Crystal	Space group	System	Functional	Result
InLiO	P4/mmm	under 5 GPa pressure	PW91	computed band gap E$_g$ 0.00 eV
MnAuNiGe	F$\bar{4}$3m	-	DFT (PBEsol)	magnetic moment 1.01 μ_B/atom